First-principles data

According to r²SCAN+U and HSE06, VZrO4 [#13] has a vibrational frequency with the highest IR intensity of 609 cm⁻¹, an integrated intensity of the strongest infrared absorption band of 1464 km/mol, a total intensity of the IR-active modes of 8473 km/mol and a frequency of the highest polar LO mode of 848 cm⁻¹.